Simulation summary

Formula & Space group & System & Functional & Remark & Result \\
\hline
delafossite CuLaO2 & R-3m & - & DFT (PBEsol) & - & theoretical band gap 2.41 eV \\
Ag3PS3 & R3c & - & DFT (PBE) & - & hole mass (harmonic mean over directions) 0.670 m_e \\
LiBiHfTiO6 & F-43m & - & MACE-MPA-0+D3(BJ) (machine-learned potential) & - & energy of formation -2.61 eV per atom \\
S4Se3Zn7 & R3m & - & PBEsol+D3(BJ) & - & hole mass (harmonic mean over directions) 0.388 m_e \\
Al5InSe3Te3 & - & isolated sheet & revPBE & doubtful & electron affinity 3.49 eV \\
Cu2KSe4Ta & Ama2 & biaxial ε∥ = +1%, (010) plane & DFT (PBEsol) & - & theoretical band gap 1.65 eV \\
Pb3S7Zr2 & I4/mmm & - & LAK & - & theoretical smallest direct gap 1.538 eV \\
Ni2PdPt2 & Imm2 & - & EAM (force field) & - & bulk modulus 209 GPa \\